At the HSE12 level, a (001) slab of Ge<sub>5</sub>Si (space group P2<sub>1</sub>) (H-terminated 11.8 Å slab) shows a calculated smallest direct gap of 1.830 eV.
According to r2SCAN meta-GGA, S incorporated on the Te sublattice (site 1 of 2) in Y<sub>8</sub>GeAs<sub>3</sub>Te<sub>4</sub> (space group R-3m) (substitution level 1/8) has an energy of substitution of -0.79 eV.
At the r2SCAN meta-GGA level, a neutral Ta-on-Nb antisite in NbTa<sub>2</sub>TiC<sub>4</sub> (space group P4/mmm) (32-atom supercell) shows a mean outward relaxation of the nearest neighbours around the defect of -0.015 angstrom and a maximum host-atom displacement of 0.017 angstrom.
According to r2SCAN meta-GGA, Mg incorporated on the Cr sublattice (4-fold site) in Cr<sub>23</sub>C<sub>6</sub> (space group Fm-3m) (substitution level 1/23) has an energy of substitution of 1.37 eV.